First-principles data

[r2SCAN] NiCo2S4 (Fd-3m), As substituting for S, 12.5% As: density of states within about 0.4 eV of the Fermi level = 0.486 states/eV per atom
[PBE] tetragonal ZrCo2Si2 (I4/mmm), Ru atom occupying a Co lattice site (Ru_{Co}), 1 of 10 replaced: density of states within about 0.4 eV of the Fermi level = 0.557 states/eV per atom
[PBE] cubic TlZr3 (Pm-3n), Ga atom occupying a Tl lattice site (Ga_{Tl}), 1 of 8 replaced: density of states within about 0.4 eV of the Fermi level = 0.955 states/eV per atom
[LDA] monoclinic HfTi2CN2 (Cm), at a (11-20) biaxial strain of -1.5%: density of states within about 0.4 eV of the Fermi level = 0.331 states/eV per atom
[PBEsol] cubic GeTe (Fm-3m), neutral Te-on-Ge antisite, 32-atom cell (remark: doubtful): density of states within about 0.4 eV of the Fermi level = 0.245 states/eV per atom
[optB88-vdW] rutile ruthenium(IV) oxide, neutral Ru vacancy (V_{Ru}), periodic cell with 24 atoms: density of states within about 0.4 eV of the Fermi level = 0.534 states/eV per atom
[PBEsol] antiperovskite InTi3C, Ta atom occupying a Ti lattice site (Ta_{Ti}), 8.33% Ta substitution: density of states within about 0.4 eV of the Fermi level = 0.720 states/eV per atom
[PBE] trigonal ordered NbS1.5Se0.5 (P3m1), neutral S vacancy (V_{S}) (site 3 of 3), periodic cell with 24 atoms: density of states within about 0.4 eV of the Fermi level = 0.573 states/eV per atom
[MS2] tetragonal NbTaHfC3 (I4mm): density of states within about 0.4 eV of the Fermi level = 0.309 states/eV per atom
[PBE] lautite (CuAsS) (Pnma), neutral S vacancy (V_{S}), periodic cell with 24 atoms: density of states within about 0.4 eV of the Fermi level = 0.117 states/eV per atom
[PBEsol] hexagonal Ni4YB (P6/mmm): density of states within about 0.4 eV of the Fermi level = 0.558 states/eV per atom
[rSCAN] RuB2-type osmium diboride: density of states within about 0.4 eV of the Fermi level = 0.200 states/eV per atom
[PBEsol] monoclinic PdPtSi2 (P21/m), neutral Pd vacancy (V_{Pd}), periodic cell with 32 atoms: density of states within about 0.4 eV of the Fermi level = 0.257 states/eV per atom
[PBEsol] orthorhombic cobalt monophosphide (Pnma), Ni atom occupying a Co lattice site (Ni_{Co}), 1 of 16 replaced: density of states within about 0.4 eV of the Fermi level = 0.503 states/eV per atom
[TPSS] Ti2Sn2S5Te3 (Pm) (remark: doubtful: the average over energy may be far from the value at the Fermi level itself, and can even change the other way): density of states within about 0.4 eV of the Fermi level = 0.353 states/eV per atom
[LDA] LiLaCdP2 (Pmmm), Ga substituting for Cd, 25% Ga: density of states within about 0.4 eV of the Fermi level = 0.306 states/eV per atom
[PBEsol] trigonal SnCd2Se3 (P-3m1), Ga atom occupying a Sn lattice site (Ga_{Sn}), 1 of 4 replaced: density of states within about 0.4 eV of the Fermi level = 0.155 states/eV per atom
[PBEsol] YSc7N8 (C2/m): density of states within about 0.4 eV of the Fermi level = 0.040 states/eV per atom
[PW91] orthorhombic VTiSi4 (F222): density of states within about 0.4 eV of the Fermi level = 0.355 states/eV per atom
[r2SCAN] W2B (I4/mcm), neutral H interstitial, under -2% of biaxial strain in the (001) plane, 24-atom cell: density of states within about 0.4 eV of the Fermi level = 0.481 states/eV per atom
[PBE] tetragonal Al11Ni2TaTi2 (P4mm), neutral Ni vacancy (V_{Ni}) (next to 12 Al), periodic cell with 32 atoms: density of states within about 0.4 eV of the Fermi level = 0.437 states/eV per atom
[r2SCAN] hexagonal rhenium diboride, Se atom occupying a B lattice site (Se_{B}), 1 of 16 replaced: density of states within about 0.4 eV of the Fermi level = 0.146 states/eV per atom
[PBE] Pt2Ni2GeSi3 (Pm), neutral Si vacancy (next to 4 Ni, 2 Pt and 2 Si), 32-atom cell: density of states within about 0.4 eV of the Fermi level = 0.271 states/eV per atom
[PBE] D019 InSc3, neutral H interstitial (H_{i}), periodic cell with 24 atoms (remark: doubtful): density of states within about 0.4 eV of the Fermi level = 1.370 states/eV per atom